First-principles data

orthorhombic AuCuSn8 in C222, no. 21
functional: GGA-PBEsol
atomic volume: 24.0 Å³/atom

tetragonal ordered La3Ga0.75Al0.25 in P4/mmm, no. 123
functional: DFT-LDA
DOS within ~0.4 eV of EF: 1.096 states/eV per atom